Simulation summary

HfTiO4 (C2), (100) surface, 9.7 Å film
functional: PBEsol
theoretical minimum direct band gap: 3.100 eV